Calculated properties

Crystal; Space group; System; Functional; Highest spin moment of any atom [μB]
HoBi2O4Cl; P4/mmm; -; Hartree-Fock; 4.007
Zr2TaTiO8; C222; -; hybrid DFT (HSE06); 0.883
copper(II) hexafluorozirconate; C2/m; -; r2SCAN+rVV10; 0.830
HfVSnS6; Cm; two-dimensional (2D) nanosheet, 2 layers; r2SCAN+rVV10; 1.115
CoPtNi2; I-4m2; -; hybrid DFT (HSE06); 2.278
HfZr2SnSe8; P-3m1; Nb substituting for Hf, 1 in 4; optB88-vdW; 0.723
LaCu2F6; C2/m; (010) surface, 6.1 Å film; hybrid DFT (HSE06); 0.838
HSbS2; P-1; neutral antimony antisite on the sulfur site (Sb_S) (next to 1 H), 32-atom cell; TASK; 0.239